DFT-PBE gives the (110) surface of CaB6 [Pm-3m] (14.7 Å film) a surface energy γ of 2.95 J/m².
PBE+D3(BJ) gives a rhombohedral Ag1 Al1(11-20) slab [R-3m, #166] (10.2 Å film) (remark: doubtful: it includes the strain energy of another functional's geometry) a surface energy γ of 1.37 J/m².
MACE-MPA-0 (machine-learned potential) predicts that a monoclinic N5 Nb1 Ti2 Zr2(100) slab [C2/m, #12] (4.5 Å film) has a surface energy γ of 2.49 J/m².
SevenNet-l3i5 (machine-learned potential) gives the (11-20) surface of beta-NaS [P63/mmc] (6.8 Å film) a surface energy γ of 0.36 J/m².
PET-MAD-S 1.6 (machine-learned potential) gives a C54-titanium disilicide(001) slab (8.6 Å film) a surface energy γ of 1.95 J/m².
DFT (LDA) predicts that a CuPt-ordered InGaP2(11-20) slab [R3m, #160] (10.0 Å film) (remark: doubtful: it includes the strain energy of another functional's geometry) has a surface energy γ of 0.82 J/m².
SevenNet-0 (machine-learned potential) predicts that a tetragonal thorium orthosilicate(100) slab [I4_1/amd, #141] (10.7 Å film) has a surface energy γ of 0.76 J/m².
DFT-PBEsol gives a tetragonal Bi2 In5 P3(100) slab [I-4m2, #119] (8.8 Å film) a surface energy γ of 0.43 J/m².
DFT-PBEsol predicts that the (110) surface of L10 AuCu [P4/mmm] (16.0 Å film) has a surface energy γ of 1.40 J/m².
DFT-PBEsol gives a C40 niobium disilicide(0001) slab (8.8 Å film) a surface energy γ of 2.50 J/m².
DFT-PBEsol gives a monoclinic Bi1 Ge2 Sb1 Te5(010) slab [Cm, #8] (12.3 Å film) (remark: doubtful: it includes the strain energy of another functional's geometry) a surface energy γ of 0.26 J/m².
PET-OMat-S (machine-learned potential) predicts that an orthorhombic B2 Co1 Ni1(110) slab [Amm2, #38] (6.2 Å film) has a surface energy γ of 1.72 J/m².
DFT (r2SCAN) gives a cubic Nb1 Ru2 Ti1(110) slab [Fm-3m, #225] (6.6 Å film) a surface energy γ of 2.33 J/m².
DFT-PBE gives a wurtzite aluminium arsenide(10-10) slab (10.5 Å film) a surface energy γ of 0.62 J/m².
PET-OMat-S (machine-learned potential) predicts that a B2 CaCd(110) slab [Pm-3m, #221] (13.3 Å film) has a surface energy γ of 0.53 J/m².
CHGNet 0.3.0 (machine-learned potential) predicts that a trigonal Al2 Co1(11-20) slab [P-3m1, #164] (4.1 Å film) has a surface energy γ of 1.36 J/m².
PET-OMat-S (machine-learned potential) predicts that a hexagonal N2 Ti1 Zr1(11-20) slab [P-6m2, #187] (9.1 Å film) has a surface energy γ of 2.06 J/m².
PET-MAD-S 1.6 (machine-learned potential) predicts that a tetragonal C3 Hf2 Ti1(110) slab [I4/mmm, #139] (6.8 Å film) has a surface energy γ of 1.86 J/m².
DFT (r2SCAN) gives a trigonal Ge1 Si1 W1(0001) slab [P3_212, #153] (11.1 Å film) a surface energy γ of 1.58 J/m².
optB88-vdW gives a hexagonal molybdenum monophosphide(11-20) slab (6.5 Å film) (remark: doubtful: it includes the strain energy of another functional's geometry) a surface energy γ of 2.49 J/m².
rev-vdW-DF2 predicts that a monoclinic Pd1 Pt1 Te2(010) slab [P2_1/m, #11] (8.0 Å film) has a surface energy γ of 0.88 J/m².
DFT-PBE predicts that a zinc-blende ZnTe(110) slab (4.4 Å film) has a surface energy γ of 0.19 J/m². In experiments on the (110) surface of ZnTe (F-43m), the surface energy is 0.56 J/m² ((110) face, fracture energy, fracture experiments).
AM05 predicts that the (001) surface of Hf3C2N [I4/mmm] (6.9 Å film) has a surface energy γ of 2.10 J/m².
PET-MAD-S 1.6 (machine-learned potential) gives a hexagonal Ba1 Pt1 Sb1(11-20) slab [P-6m2, #187] (6.9 Å film) a surface energy γ of 0.78 J/m².
DFT-PBEsol predicts that an orthorhombic Nb1 Si4 Ti1(010) slab [Amm2, #38] (3.5 Å film) has a surface energy γ of 2.28 J/m².
MACE-MPA-0 (machine-learned potential) gives the (100) surface of rutile VO2 [P42/mnm] (6.9 Å film) a surface energy γ of 0.83 J/m².
MACE-MPA-0+D3(BJ) (machine-learned potential) gives a rhombohedral Hg1 S1 Se1 Zn1(11-20) slab [R3m, #160] (6.1 Å film) a surface energy γ of 0.47 J/m².
DFT-PBE gives a cubic Cd1 Cu2 Zr1(110) slab [Fm-3m, #225] (6.8 Å film) a surface energy γ of 1.54 J/m².
PET-OMAD-S (machine-learned potential) predicts that the (11-20) surface of Cd2SeTe [P3m1] (9.1 Å film) has a surface energy γ of 0.23 J/m².
PET-OMAD-S (machine-learned potential) predicts that the (100) surface of Sc5AlN6 [C2/m] (13.4 Å film) has a surface energy γ of 1.22 J/m².
DFT (LDA) predicts that a rhombohedral magnesium tin nitride(11-20) slab [R3m, #160] (3.4 Å film) has a surface energy γ of 1.41 J/m².
DFT (r2SCAN) predicts that an orthorhombic Nb1 O4 Ti1(010) slab [Cmmm, #65] (10.2 Å film) has a surface energy γ of 0.70 J/m².